{"compound": "rock-salt PbSe", "space_group": "Fm-3m", "method": "GW (G₀W₀@LDA)", "theoretical energy gap [eV]": 0.52, "observed": "band gap = 0.28 eV (300 K, direct)"}